crystal  symmetry  functional  remark  E_form [eV atom⁻¹]
C5Si3  Cm, monoclinic  MS0  doubtful: it includes the strain energy of another functional's geometry  0.15
La6N4TeS  C2/m, monoclinic  MACE-MPA-0 (machine-learned potential)  -  -1.52
Hg2Cd3Te5  R3m, rhombohedral  TPSS  doubtful: it includes the strain energy of another functional's geometry  -0.29
HfTe  Pnma, orthorhombic  optB88-vdW  -  -0.71
Cd4S2SeTe  Amm2  PET-OMat-S+D3(BJ) (machine-learned potential)  -  -0.54
Hg3Cd2SSeTe3  Cm, monoclinic  PBEsol  -  -0.28
Ba2Au2Ag2Sn3Ge  C2  PET-OMat-S (machine-learned potential)  -  -0.49
InPd2Zn  P4/mmm, tetragonal  SevenNet-0 (machine-learned potential)  -  -0.53